First-principles data

DFT (PBEsol) gives an As atom occupying an O lattice site in rock-salt MgO (1/16 substitution) a unit cell dimension a of 4.325 Å, a mean dopant-site bond length (CN = 6) of 2.371 Å and a change in average atomic volume of 8.468 %. DFT (PBE) gives GaAlNAs (P3m1) a unit cell dimension a of 3.619 Å, a cell parameter along the c axis of 6.035 Å, a ρ of 4.503 g/cm³, a nearest-neighbor distance averaged over all atoms of 2.077 Å and a shortest nearest-neighbor distance of 1.888 Å.